First-principles data

r²SCAN predicts that KAg3F4 in Pm-3n has a mean Bader charge (K) of 0.89 e, a mean Bader charge (Ag) of 0.71 e and a mean Bader charge (F) of -0.76 e.
r²SCAN predicts that Co2Fe in C2/m has a volume of 11.2 Å³/atom.
r2SCAN+U gives IrFeCd2O6 in P21/c a formation energy of -1.26 eV/atom.
r²SCAN gives CaPt2GaSi in P4/nmm a shear modulus of 18.5 GPa, a Young's modulus of 52.8 GPa, a Poisson ratio of 0.43, a density of 9.75 g/cm³, a hydrostatic bulk modulus of 123 GPa and a universal anisotropy index of 17.